Simulation summary

Formula	Space group	System	Theory	Remark	Smallest-magnitude principal value of the ⁹¹Zr hyperfine tensor [MHz]	Intermediate-magnitude principal value of the ⁹¹Zr hyperfine tensor [MHz]	⁹¹Zr hyperfine interaction tensor eigenvalue of greatest magnitude [MHz]
monoclinic ZrO2	P21/c	Cl on O's site next to Ta on Zr's site, charge +1, spin 1/2, on the O site with 3 Zr at a mean 2.09 Å, about C1 symmetry, nucleus: Zr with 7 O at 2.05 to 2.26 Å, 3.49 Å from the atom with the most spin	HSE06	hardly checked against measurements for such a metal; the isotropic part is numerically unsure by about 3 MHz; the isotropic part lacks core polarization	-6.82	-8.28	-8.98
ZrHfO4	Pc	Ta incorporated on the Hf sublattice paired with a H interstitial defect (Ta(Hf)–H(i)), polar orthorhombic phase, Hf and Zr in alternate (001) planes, charge -1, spin 1/2, about C1 symmetry, nucleus: Zr with 7 O at 2.03 to 2.27 Å, 3.42 Å from the atom with the most spin	HSE06	hardly checked against measurements for such a metal; the isotropic part is numerically unsure by about 3 MHz; the isotropic part lacks core polarization	-8.42	-10.2	-10.6